DFT results

Compound & Space group & System & Method & Remark & Result \\
\hline
tetragonal AgCuY$_2$C & P4/mmm, no. 123 & - & HSE06 & - & D(E) averaged from about 0.4 eV below to about 0.4 eV above E$_F$ 0.522 states/eV per atom \\
tetragonal Pt$_2$NbTi$_3$ & P4/mmm, no. 123 & - & r2SCAN & - & D(E) averaged from about 0.4 eV below to about 0.4 eV above E$_F$ 1.091 states/eV per atom; maximum phonon frequency at Γ (simulation cell) 291.2 1/cm \\
monoclinic Pt$_{10}$RhIr & C2/m, no. 12 & (001)-plane biaxial strain: +4.5% & LDA & - & D(E) averaged from about 0.4 eV below to about 0.4 eV above E$_F$ 1.572 states/eV per atom \\
trigonal Al$_{10}$TaW & P312, no. 149 & - & HISS & - & D(E) averaged from about 0.4 eV below to about 0.4 eV above E$_F$ 0.215 states/eV per atom \\
tetragonal AlRhPdTa & I4/mmm, no. 139 & - & optB88-vdW & - & D(E) averaged from about 0.4 eV below to about 0.4 eV above E$_F$ 0.459 states/eV per atom; ΔE$_{mix}$ vs. P4/mmm TaRh$_2$Al and P4/mmm TaPd$_2$Al -6.588 meV/atom \\
orthorhombic MoCu$_3$N$_4$ & Pmn2$_1$, no. 31 & - & HISS & - & D(E) averaged from about 0.4 eV below to about 0.4 eV above E$_F$ 0.349 states/eV per atom \\
Sc4Fe3RuIn4 & Imm2 & - & PBEsol & doubtful: the run may have ended in a false, metastable or unconverged electronic or spin state & D(E) averaged from about 0.4 eV below to about 0.4 eV above E$_F$ 0.778 states/eV per atom; spin polarisation near the Fermi level -36.52 %; largest single-site spin moment (m$_{max}$) 1.620 μ_B; ΔE$_{mix}$ vs. I4mm ScRuIn and I4mm ScFeIn 9.298 meV/atom \\
monoclinic Bi$_3$HfHgLa & P2$_1$/m, no. 11 & - & PBEsol & - & D(E) averaged from about 0.4 eV below to about 0.4 eV above E$_F$ 0.436 states/eV per atom; G$_{Hill}$ 24.19 GPa; E$_{VRH}$ 63.95 GPa; Poisson's ratio (Voigt–Reuss–Hill average) 0.322; v$_L$ (polycrystal) 2.848 km/s; transverse sound velocity v$_t$ of the polycrystalline aggregate 1.460 km/s \\
trigonal Rh$_9$TaZr$_2$ & P$\bar{3}$m1, no. 164 & - & r²SCAN+SOC & - & D(E) averaged from about 0.4 eV below to about 0.4 eV above E$_F$ 0.740 states/eV per atom; ΔE$_{mix}$ vs. Pm$\bar{3}$m TaRh$_3$ and Pm$\bar{3}$m ZrRh$_3$ -3.904 meV/atom \\
NbV2 & Fd-3m & - & PBEsol & - & D(E) averaged from about 0.4 eV below to about 0.4 eV above E$_F$ 1.264 states/eV per atom; G$_{Hill}$ 28.73 GPa; E$_{VRH}$ 82.23 GPa; second-order elastic constant C$_{11}$ 236.0 GPa; second-order elastic constant C$_{12}$ 181.0 GPa; second-order elastic constant C$_{44}$ 29.56 GPa \\
orthorhombic SnAu$_3$AgSb & Pmm2, no. 25 & - & PBEsol & - & D(E) averaged from about 0.4 eV below to about 0.4 eV above E$_F$ 0.321 states/eV per atom; maximum phonon frequency at Γ (simulation cell) 143.4 1/cm; ΔE$_{mix}$ vs. P4mm Ag$_4$SnSb and P4mm Au$_4$SnSb -36.57 meV/atom \\
hcp Ag & P63/mmc & - & LDA & - & D(E) averaged from about 0.4 eV below to about 0.4 eV above E$_F$ 0.271 states/eV per atom \\
Ag2MnSbS4 & I-42m & - & HSE06 & - & D(E) averaged from about 0.4 eV below to about 0.4 eV above E$_F$ 0.091 states/eV per atom; spin polarisation near the Fermi level -41.28 %; largest single-site spin moment (m$_{max}$) 4.408 μ_B \\
orthorhombic ZnPt$_2$ScSr & F222, no. 22 & - & r²SCAN+SOC & - & D(E) averaged from about 0.4 eV below to about 0.4 eV above E$_F$ 0.509 states/eV per atom \\
MgLaScIn & Imm2 & - & r²SCAN+SOC & - & D(E) averaged from about 0.4 eV below to about 0.4 eV above E$_F$ 0.715 states/eV per atom \\
cubic Ir$_4$YCa & F$\bar{4}$3m, no. 216 & - & TM & - & D(E) averaged from about 0.4 eV below to about 0.4 eV above E$_F$ 0.777 states/eV per atom \\
rhombohedral O$_3$RuSb & R3c & - & r2SCAN & - & D(E) averaged from about 0.4 eV below to about 0.4 eV above E$_F$ 0.517 states/eV per atom; G$_{Hill}$ 41.94 GPa; E$_{VRH}$ 107.4 GPa; second-order elastic constant C$_{11}$ 226.4 GPa; second-order elastic constant C$_{12}$ 171.4 GPa; second-order elastic constant C$_{13}$ 56.31 GPa \\
orthorhombic AgIrSc$_2$ & Immm, no. 71 & - & r2SCAN & - & D(E) averaged from about 0.4 eV below to about 0.4 eV above E$_F$ 0.571 states/eV per atom; maximum phonon frequency at Γ (simulation cell) 271.4 1/cm \\
CdGe2 & R-3m & - & r2SCAN & - & D(E) averaged from about 0.4 eV below to about 0.4 eV above E$_F$ 0.291 states/eV per atom; maximum phonon frequency at Γ (simulation cell) 228.5 1/cm \\
orthorhombic Ba$_2$Zn$_2$SiPb & Amm2, no. 38 & - & HSE06 & - & D(E) averaged from about 0.4 eV below to about 0.4 eV above E$_F$ 0.273 states/eV per atom \\
V3Cr2W7 & Immm & - & PBEsol & - & D(E) averaged from about 0.4 eV below to about 0.4 eV above E$_F$ 0.512 states/eV per atom \\
trigonal Nb$_2$W$_4$C$_3$Si$_3$ & P3m1, no. 156 & - & PBEsol & - & D(E) averaged from about 0.4 eV below to about 0.4 eV above E$_F$ 0.479 states/eV per atom; G$_{Hill}$ 122.5 GPa; E$_{VRH}$ 319.4 GPa; second-order elastic constant C$_{11}$ 372.1 GPa; second-order elastic constant C$_{12}$ 202.7 GPa; second-order elastic constant C$_{13}$ 216.1 GPa \\
Ta4NbW & Amm2 & - & PBEsol & - & D(E) averaged from about 0.4 eV below to about 0.4 eV above E$_F$ 1.132 states/eV per atom; G$_{Hill}$ 66.37 GPa; E$_{VRH}$ 180.8 GPa; maximum phonon frequency at Γ (simulation cell) 205.7 1/cm; ΔE$_{mix}$ vs. Cmmm Nb$_5$W and Cmmm Ta$_5$W -3.968 meV/atom; Poisson's ratio (Voigt–Reuss–Hill average) 0.362 \\
monoclinic Sc$_2$PSe & C2/m, no. 12 & - & HSE06 & - & D(E) averaged from about 0.4 eV below to about 0.4 eV above E$_F$ 0.313 states/eV per atom; maximum phonon frequency at Γ (simulation cell) 310.8 1/cm \\